Calculated properties

- the gas-phase dissociation TiCl(OH)3 → Ti(OH)3 + Cl: CCSD(T)//ωB97X-D3(BJ) (remark: not checked against measurements; some of this molecule's thresholds have a large triples correction) bond strength (BDE, 0 K) 4.24 eV
- CH3C(a) → CH3(a) + C(a) on the ruthenium (10-15) surface: optB88-vdW//rev-vdW-DF2 (remark: the same calculation in rev-vdW-DF2 missed its lab check) intrinsic activation energy of the surface step, from the adsorbed reactant 1.13 eV
- electron-induced dipolar dissociation of gaseous BCl2(OSiH3) into Cl⁻ and BCl(OSiH3)⁺: CCSD(T)//ωB97X-D3(BJ) (remark: not checked against measurements) reaction threshold energy from thermochemistry at 0 K 7.98 eV
- Q³ α-cristobalite SiO2(101) surface (4.9 SiOH nm⁻²), band of the torsion of OH bonded to Si (2 modes per cell) at the reacting site before the step Hf-O-H* + HfCl4 → Hf-O-HfCl3* + HCl (earlier: HfCl4 binds at O-H and loses Cl as HCl, then H2O replaces the grafted group's Cl with OH, releasing HCl (three times)), in-plane cell area of 1.6 nm²: PBEsol (remark: such values missed their lab check in r2SCAN+rVV10) intensity-weighted band centre (harmonic) 850 cm⁻¹
- fluorinated rutile SnO2 (110) facet with 9.3 × 10¹⁴ F atoms/cm², reaction Sn* + 4 F* + 2 Hhfac(g) → Sn vacancy + SnF2(hfac)2(g) + 2 HF(g) at a top Sn atom (originally bonded to 5 O and 1 F), surface area of 1.29 nm² per cell: RPBE//r²SCAN+rVV10 (remark: r2SCAN+rVV10 missed its lab check on which materials etch; sensitive to the slab's thickness) overall reaction energy per removed atom 2.74 eV
- clean (0001)-oriented α-Al2O3 surface, W atom (in F4W; bonded to 4 F, and to 3 O of the surface) of reacted WF6 (split into F4W (on Al and O) and 2 × F (on Al)), θ = 0.73 nm⁻²: HSE06 ΔSCF on r²SCAN+rVV10 geometries (remark: its lab check passed, but had no case like this; its calibration, in a metal, may not carry over; other products may be lower; less sure, as electrons probably drifted into a level that the hole pulls down; functionals disagree widely; less sure for a transition metal in a compound) W 4f7/2 binding energy (referenced to the vacuum level of the adsorbate-free surface, calibrated to one measured line) 43.09 eV
- Σ15 (5-12)[11-2] symmetric tilt grain boundary in bcc Mo: r²SCAN (remark: not checked against measurements) work of separation into two free surfaces 4.52 J/m2
- free-standing (011) slab of polar orthorhombic (Pca21) ZrO2 with 8 cation layers, polar along c, unpassivated, lateral cell optimized, areas and face polarities as cut: r²SCAN+rVV10 (remark: this method missed its lab check; the film left that phase as it relaxed, and what it became depends on the search) expansion (+) or contraction (−) of the 1–2 cation layer spacing relative to bulk (numbering starts at the face the polarization points toward) -39.0 %, expansion (+) or contraction (−) of the 2–3 cation layer spacing relative to bulk (numbering starts at the face the polarization points toward) 45.6 %, expansion (+) or contraction (−) of the 3–4 cation layer spacing relative to bulk (numbering starts at the face the polarization points toward) -31.7 %, expansion (+) or contraction (−) of the 4–5 cation layer spacing relative to bulk (numbering starts at the face the polarization points toward) 41.5 %, expansion (+) or contraction (−) of the 5–6 cation layer spacing relative to bulk (numbering starts at the face the polarization points toward) -31.6 %, expansion (+) or contraction (−) of the 6–7 cation layer spacing relative to bulk (numbering starts at the face the polarization points toward) 45.6 %
- a-InGaZnO (In:Ga:Zn = 2:1:1), In atom (bonded to 5 O and 1 H; to 5 O without the defect; 2.13 Å from the defect) at interstitial H (charge -1; as H on metal; nearest metals In at 1.7 Å, In at 2.1 Å, Zn at 2.5 Å, In at 3.2 Å and In at 3.4 Å): HSE06 on r²SCAN geometries (remark: such values missed their lab check, which had only other elements; a learned potential made the glass; usually not the lowest form at this charge; includes a lasting rearrangement of the glass) C_Q(¹¹⁵In) 316 MHz
- (100)-oriented Si substrate (2×1, every dimer atom bonded to one H) relative to an amorphous SiO2 substrate (4.1 OH/nm²), initial uptake of dichlorobis(cyclopentadienyl)hafnium with no inhibitor, precursor pressure at the surface 10 Pa: transition-state theory on optB88-vdW//r²SCAN+rVV10 (no better than guessing on published processes) (remark: r2SCAN+rVV10 missed its lab check on sticking probabilities; first steps on ideal surfaces, not a film's selectivity; one patch of a glass that a learned potential made; the limits are for a further step that takes 1 s or no time; the reference surface relaxed to a lower form; the slab has a lower form; this approach missed its lab check on selectivity; uptake on SiO2 may be too low) decadic logarithm of the rate of uptake on H-terminated Si normalised to that on SiO2 (lower bound, 150 °C) -22.4, decadic logarithm of the rate of uptake on H-terminated Si normalised to that on SiO2 (lower bound, 250 °C) -17.0, decadic logarithm of the rate of uptake on H-terminated Si normalised to that on SiO2 (lower bound, 350 °C) -14.0, upper limit at 150 °C of log10(uptake rate on H-terminated Si / uptake rate on SiO2) -12.0, upper limit at 250 °C of log10(uptake rate on H-terminated Si / uptake rate on SiO2) -9.4, upper limit at 350 °C of log10(uptake rate on H-terminated Si / uptake rate on SiO2) -7.6
- amorphous InGaZnO4, O atom (of a hydroxyl; neighbours Zn at 2.08 Å (which has 4 O), Ga at 2.13 Å (5 O), In at 2.18 Å (5 O); H at 0.974 Å; 0.97 Å from the defect) at interstitial H (charge +1; as a hydroxyl; nearest metals Zn at 2.5 Å, Ga at 2.5 Å, In at 2.6 Å, In at 3.4 Å and In at 3.4 Å), broadening = 1 eV, energy calibrated to expt. ZnO peak: r²SCAN with a full core hole (remark: not checked against measurements; a learned potential made the glass) O K-edge XAS peak cross-section (1st of 2 peaks) 1.59 Mb, O K-edge absorption cross section at the 2nd of 2 peaks 0.98 Mb
- HBr/C54-TiSi2(001), clean surface, coverage 0.64 per nm², reacted: split into Br (on Ti) and H (on Si and Ti), 1 Br-H bond opened: rev-vdW-DF2 (remark: not checked against measurements; the thin slab distorts; the surface is metastable, as it has a lower form; other products may be lower) adsorption energy with surface reaction, referenced to the gas-phase molecule (exothermic negative) -2.34 eV
- (0001) surface of β-Si3N4 bearing 6.0 NH2 and 6.0 NH per square nanometer, band of the bend of NH bonded to two Si (2 modes per cell) at the reacting site before the step N-H* + Si(nPr)Cl3 → N-Si(nPr)Cl2* + HCl, in-plane cell area of 1.5 nm²: PBEsol (remark: such values missed their lab check in r2SCAN+rVV10) intensity-weighted band centre (harmonic) 1184 cm⁻¹
- Si, copper substitutional (CuSi), charge +1, spin 1, about C3v symmetry, nucleus: Cu with 4 Si at 2.35 to 2.42 Å, part of the defect and with the most spin: PBEsol on HSE06 geometries (remark: not checked against measurements; the ground state is unsure; rough, as it's sensitive to the k-mesh) CQ(⁶³Cu) -27.3 MHz
- wurtzite Al0.67Sc0.33N with Mg on 12.5% of the cation sites and compensating vacancies on 4.17% of the N sites, σ = 0, monodomain, single SQS configuration, Al26Sc16Mg6N46: PBEsol (remark: not checked against measurements) piezoelectric constant e33 3.08 C/m², piezoelectric constant e31 -0.68 C/m², piezoelectric constant e15 -0.24 C/m², e31,f -3.45 C/m²
- monoclinic HfO2 [P21/c, No. 14], molybdenum substitutional on hafnium (MoHf), charge -2, spin 1, about C1 symmetry, nucleus: O with 3 Hf at 2.08 to 2.23 Å and 1 Mo at 2.29 Å, 2.29 Å from the atom with the most spin: r²SCAN on HSE06 geometries (remark: this charge is never the stable one; in a test radical the isotropic part was over 25% off the all-electron value) ¹⁷O hyperfine coupling (Axx + Ayy + Azz)/3 -7.30 MHz, electron–nuclear dipolar coupling constant T for ¹⁷O (A∥ = A_iso + 2T) -2.14 MHz
- NiAl(110) (clean surface), surface Ni atom (bonded to 6 Al and 3 Ni, and to C and Ni of the adsorbate; level with the adsorbate-free surface's top heavy atom; one of 2 alike) beside intact adsorbed Ni(CO)4, θ = 1.08 nm⁻²: r²SCAN on r²SCAN+rVV10 geometries (remark: partly dissociated, with a bond stretched by over 18%; at best metastable, as a reacted form is lower) ground-state partial charge on Ni from Bader analysis -1.22 e, Ni Bader charge (core-hole state, incl. hole charge) -0.59 e
- polar orthorhombic (Pca21) ZrO2 with Co on 3.12% of the cation sites and compensating vacancies on 1.56% of the O sites, stress-free, Zr31CoO63 SQS supercell, one configuration: HSE06 (remark: the cell is held, and may deform if free) direction-averaged clamped-strain static permittivity 24.7, εaa(0) at fixed strain, a being the long axis 20.8, ε22(0), electronic plus ionic, at fixed strain 26.1, low-frequency dielectric constant along [001], the polar axis, at constant strain 27.1
- HCl adsorbed on hydroxylated MgO(111), with 13.1 bridging OH per nm², molecularly adsorbed at 1.09 per nm²: r²SCAN+rVV10 (remark: at best metastable, as a reacted form is lower in r2SCAN+rVV10) d_min(Cl_ads···H_surf), nonbonded 2.67 Å, largest Cl-H bond length change upon adsorption 0.003 Å
- interstitial H in amorphous In-Ga-Zn oxide (In:Ga:Zn = 4:1:1), 174-atom sample no. 3: DD-PBE0 + transition-state theory with r²SCAN prefactors (remark: a learned potential made the glass; the activation energy is too high, to judge by measurements) log₁₀(D / cm² s⁻¹) in charge state +1 at 100 °C -19.4, log₁₀(D / cm² s⁻¹) in charge state +1 at 200 °C -15.6, log₁₀(D / cm² s⁻¹) in charge state +1 at 300 °C -13.0, log₁₀(D / cm² s⁻¹) in charge state +1 at 400 °C -11.2
- a-InGaZnO (In:Ga:Zn = 2:2:1), O atom (bonded to 3 In and 1 Ga; 2.68 Å from the defect) at interstitial H (charge -1; as H on metal; nearest metals Ga at 1.8 Å, In at 2.0 Å, In at 2.7 Å, In at 3.0 Å and Ga at 3.0 Å): r²SCAN (remark: not checked against measurements; a learned potential made the glass; usually not the lowest form at this charge; without the cell's charged background, about 0.2 eV higher per unit of positive charge; with the core hole its sign may differ) O 1s binding energy shift without final-state effects, relative to the O average in the defect-free film 0.02 eV, initial-state ΔBE(O 1s) vs. the same atom without the defect -0.02 eV
- *HCHO → *HCO + *H on RuAl(100) (Al-terminated): r²SCAN+rVV10//rev-vdW-DF2 (remark: not checked against measurements) reaction energy with each species adsorbed separately 0.73 eV
- clean bixbyite In2O3(111) surface, surface In atom (bonded to 4 O, and to Cl of the adsorbate; 0.9 Å below the adsorbate-free surface's top heavy atom; one of 2 alike) beside the adsorbed product of the step MoO2Cl2 → MoO2Cl* + Cl*, θ = 0.56 nm⁻²: PBEsol ΔSCF on r²SCAN+rVV10 geometries (remark: its lab check passed, but had no case like this; the product may have lower forms) indium 3d5/2 core-electron binding energy shift (ΔCEBE) from the same level in the substrate 0.50 eV
- amorphous Ga-Zn mixed oxide with a molar Ga-to-Zn ratio of 1:1, O atom (bonded to 1 Ga and 3 Zn; 3.34 Å from the defect) at interstitial H (charge -1; as H on metal; nearest metals Zn at 1.7 Å, Zn at 1.9 Å, Ga at 2.4 Å, Ga at 3.2 Å and Zn at 3.3 Å): r²SCAN (remark: not checked against measurements; a learned potential made the glass; usually not the lowest form at this charge; without the cell's charged background, about 0.2 eV higher per unit of positive charge; with the core hole its sign may differ) O 1s binding energy shift without final-state effects, relative to the O average in the defect-free film 0.37 eV, initial-state ΔBE(O 1s) vs. the same atom without the defect 0.02 eV